Computed values

At the r2SCAN meta-GGA level, intermetallic Sc2PtSn [P4/mmm] shows a CIELAB lightness L* of 77, an a* of 1, a CIELAB yellow-blue coordinate b* of 6 and a chroma (C*_ab) of 6. At the r2SCAN meta-GGA level, Ba2GaGe [P21/m] shows a logarithmic volume derivative of the magnetic moment of 0.20 and a bulk modulus of 27.8 GPa. At the r²SCAN shifted to the HSE06 gap level, silver cobalt sulfide (AgCoS2) [R-3m] shows a calculated onset energy in excess of the band gap E_g of 1.21 eV, a threshold energy for direct absorption of 10 per micrometer of 2.57 eV, a direct contribution to the absorption coefficient at 589 nm of 0.00 per μm and an ideal solar cell efficiency η (thickness L = 0.5 μm, direct absorption) of 5.4 %. At the r²SCAN+rVV10 level, La6SiSb2S3 [C2/m] shows a reflectivity (450 nm) of 33 %, a reflectivity (550 nm) of 30 %, a reflectivity (633 nm) of 29 % and a reflectivity (650 nm) of 28 %. At the r2SCAN meta-GGA level, barium europium vanadium oxide (BaEu2V2O8) [R-3m] shows a m_e* of 2.50 m₀. At the r²SCAN+rVV10 level, C10H8CuN2O6V2 [P-1] shows a conduction-band effective mass at 4° to the b direction of 13 m₀ and a conduction-band effective mass 3° off the bc-plane normal of 44 m₀. According to r2SCAN meta-GGA, YbP [Fm-3m] has a reflectivity (450 nm) of 27 %, a reflectivity (550 nm) of 27 %, a reflectivity (633 nm) of 32 % and a reflectivity (650 nm) of 32 %. At the r2SCAN meta-GGA level, intermetallic SrIrGa5 [P4/mmm] shows a reflectivity (450 nm) of 56 %, a reflectivity (550 nm) of 60 %, a reflectivity (633 nm) of 66 % and a reflectivity (650 nm) of 67 %.